Within PBEsol, the (010) face of monoclinic Sn2BiSbTe5 in Cm (9.3 Å slab) is found to have a valence band maximum below the vacuum level of 4.39 eV. The (110) face of tetragonal Co4PtNi4 in I4/mmm (10.6 Å slab) was studied in r²SCAN (remark: doubtful: the run may have ended in a false, metastable or unconverged electronic or spin state), where its surface energy γ equals 2.72 J/m². trigonal Pt5Cu7 in P3m1 was studied in r2SCAN+SOC, where its density of states N(E) averaged over approximately E_F ± 0.4 eV equals 0.487 states/eV per atom. Mo2Ir3Pt3 in Pm was studied in r²SCAN, where its volumetric mass density equals 18.91 g/cm³, its average nearest-neighbour interatomic distance equals 2.716 Å, its lattice parameter a equals 5.513 Å, its b lattice parameter equals 4.481 Å, its c equals 5.533 Å and its conventional unit cell angle β equals 119.6 deg. Within r2SCAN+D3(BJ)-ATM, a Rh atom occupying a Sr lattice site (Rh_{Sr}) (4-fold site) in orthorhombic strontium hafnate (SrHfO3) in Cmcm (site fraction 1/8) is found to have a net spin magnetization integrated over the cell of 3 Bohr magnetons and a largest on-site spin moment of 2.206 Bohr magnetons. Within MACE-MPA-0 (machine-learned potential), the (101) surface of HfTi3Mn2 in P4/mmm (8.6 Å film) is found to have a surface energy γ of 2.00 J/m². Within OFR2, TaVN in P3m1 is found to have a density of states N(E) averaged over approximately E_F ± 0.4 eV of 0.544 states/eV per atom. cubic HfZr3O in Pm-3m was studied in PBEsol, where its density of states N(E) averaged over approximately E_F ± 0.4 eV equals 0.829 states/eV per atom, its Hill-averaged shear modulus G_H equals 73.68 GPa, its isotropic Young's modulus in the Voigt–Reuss–Hill (VRH) scheme equals 188.2 GPa, its single-crystal elastic constant C11 equals 220.3 GPa, its single-crystal elastic constant C12 equals 101.0 GPa and its single-crystal elastic constant C44 equals 84.87 GPa.